Crystal, Space group, System, Theory, Remark, Result
neutral Se atom interacting with a neutral Ru atom in vacuum, -, "energies in the center-of-mass system, collision at zero impact parameter, lowest state found", scalar-relativistic CCSD(T), not checked against measurements, r_min(E = 1000 eV) 0.632 angstrom; r_min(E = 3000 eV) 0.457 angstrom
hexagonal ZnO (zinc oxide), P6_3mc, "substitutional Fe on the Zn site at the (10-10) IDB*, charge state +1", PBEsol on r²SCAN geometries, not checked against measurements, "segregation energy at the site closest to the fault plane (negative = bound) 0.026 eV; ΔE_seg (most favorable site near the fault, negative = segregation favored) -0.080 eV"
reaction Rh(CH2CHCHCH2)(Cp)* → Rh(CH2CHCHCH2)* + (Cp)* on Rh(211), -, -, harmonic transition-state theory on rev-vdW-DF2, "this method missed its lab check on barriers; no saddle, and the path may rise further", log10 of the rate constant of the forward reaction in s⁻¹ at 200 °C 11.5; log10 of the rate constant of the forward reaction in s⁻¹ at 300 °C 11.8; log10 of the rate constant of the forward reaction in s⁻¹ at 400 °C 11.9; log10 of the reverse reaction rate per site in s⁻¹ at unit coverages and 300 °C 1.7; common logarithm of the reaction probability per molecule striking the surface from the gas at 300 °C 0.0
bare tungsten(110), -, "MoCl5 adsorbed on a full inhibitor layer of butyltrihydroxysilane (bound by Si(nBu)(OH)3 → SiC4H11O3* + ½ H2; 5.4 per nm²), less one molecule per cell,, at a gas pressure of 10 Pa, in a 1.48 nm² simulation cell", transition-state theory on rev-vdW-DF2//r²SCAN+rVV10, "not checked against measurements; each molecule is taken to wait as the bound ion; the adsorbed precursor is ionized, so this holds only at about one per cell; the reference layer relaxed to a lower form; with estimated vibrations", "common logarithm of the fraction of sites occupied by the intact molecule at equilibrium at 400 °C, disregarding reactions 0.0"
gas-phase reaction Al(CH3CH(CH2)CH3)2Cp → Al(CH3CH(CH2)CH3)(CH3)Cp + CH3CHCH2, -, -, ωB97M-V//PBE0-D3(BJ), not checked against measurements, ΔrH(298 K) 81.9 kJ/mol
Hf in place of one Pd atom in the top plane of the Pd(100) surface, -, -, rev-vdW-DF2, -, Δz of Hf from the topmost clean-surface atoms (positive outward) -0.04 angstrom; shift of Hf from its lattice site 0.04 angstrom; r(Hf–nearest Pd) 2.69 angstrom; Bader charge on Hf 1.57 e; maximum displacement of the host atoms 0.09 angstrom
the gas-phase dissociative electron attachment e⁻ + TaF5(CO) → TaF4(CO) + F⁻, -, -, PBE0-D3(BJ)//ωB97X-D3(BJ), not checked against measurements, thermodynamic threshold (T = 0 K) 2.44 eV
bare molybdenum(110), -, "MoCl5 adsorbed on a full inhibitor layer of phenol (bound by phenol → C6H5O* + ½ H2; 2.6 per nm²), less one molecule per cell,, at a gas pressure of 10 Pa, in a 1.54 nm² simulation cell", transition-state theory on r²SCAN+rVV10, not checked against measurements; with estimated vibrations, "common logarithm of the fraction of sites occupied by the intact molecule at equilibrium at 400 °C, disregarding reactions 0.0"
bare ruthenium(0001), -, "reaction HfCp(NMe2)3 → C11H22HfN3* + H* (by C-H scission; HfCp(NMe2)3 = (cyclopentadienyl)tris(dimethylamido)hafnium) at a full inhibitor layer of hexanethiol (bound by HexSH → C6H13S* + ½ H2; 5.7 per nm²), less one molecule per cell,, at a gas pressure of 10 Pa, in a 1.57 nm² simulation cell", transition-state theory on rev-vdW-DF2//r²SCAN+rVV10, "not checked against measurements; from a constrained structure, not a true saddle; with estimated vibrations", "Arrhenius activation energy of the reaction from the adsorbed state at 250 °C 5.09 eV; log10(k/s⁻¹) from the adsorbed state at 250 °C -40.7; base-10 logarithm of the reactive sticking coefficient, 250 °C -54.7"
fcc Au Σ13(510)[001] STGB, -, -, DFT (r2SCAN), -, "radius of the largest interstitial hole, to the nearest nucleus 2.31 angstrom"
unsupported 7-cation-layer HfO2 (110) slab cleaved from the tetragonal P42/nmc phase, -, "orientation given in the axes of a 3.6 × 3.6 × 5.2 Å cell, both faces clean, constrained to its original symmetry", r²SCAN+rVV10, not checked against measurements; keeps its phase only while its symmetry is held, "mean interplanar spacing of cation planes 1 and 2 over both film surfaces, indexed from each surface inwards 2.587 angstrom; mean interplanar spacing of cation planes 2 and 3 over both film surfaces, indexed from each surface inwards 2.554 angstrom; mean interplanar spacing of cation planes 3 and 4 over both film surfaces, indexed from each surface inwards 2.536 angstrom"
scission of surface-bound Ir(CH2CHCH2)2(CH2CCH2) into surface-bound Ir(CH2CHCH2)2 and CH2CCH2 on Ir(211), -, -, r²SCAN+rVV10//rev-vdW-DF2, the same calculation in rev-vdW-DF2 missed its lab check, activation energy from the adsorbed reactant 0.07 eV
the reaction TaH* + H* → Ta* + H2* on N-terminated ε-TaN(10-11), -, -, RPBE//rev-vdW-DF2, "probably too high; no saddle, and the path may rise further; a reactant or product has no intact minimum", "barrier along the proposed path, relative to the separately adsorbed reactants 1.80 eV"
low-density a-InGaZnO4 model with ρ = 5.53 g·cm⁻³, -, "O atom (neighbours Ga at 1.82 Å (which has 4 O), Ga at 1.89 Å (4 O), In at 2.18 Å (6 O); 2.99 Å from the defect) at an O vacancy holding one H (charge +1; as H on metal; the missing O was bonded to 1 Ga and 2 Zn; nearest metals Ga at 1.7 Å, Zn at 2.0 Å, Ga at 3.0 Å, Zn at 3.1 Å and Ga at 3.7 Å)", LAK ΔSCF on r²SCAN geometries, "not checked against measurements; a learned potential made the glass; without the cell's charged background, about 0.2 eV higher per unit of positive charge", O 1s core-level binding energy shift relative to the O average in the defect-free film 0.42 eV
self-trapped holes (a peroxide at charge +2) in amorphous In-Ga oxide (In:Ga = 1:5), -, "on atoms within a few Å of an O site at the top of the valence band, originally bonded to Ga at 1.84 Å, Ga at 1.89 Å, Ga at 1.95 Å, Fermi level at the conduction band minimum, against the perfect film", hybrid DFT (HSE06), "a learned potential made the glass; not checked against measurements, and a related check on crystals missed; one site in one model", energy of formation for charge state +2 4.00 eV
the gas-phase reaction Zn(OiPr)2 + HF → ZnF(OiPr) + iPrOH, -, -, PBE0-D3(BJ), not checked against measurements; the saddle lies below the separated products; the reactants first form a complex; the barrier from the reactants' complex may be much higher, "enthalpy of activation at 298 K (one step, relative to separated reactants) -53.3 kJ/mol; entropy of activation at 298 K and 1 bar (elementary step, from separated reactants) -145 J/(mol K)"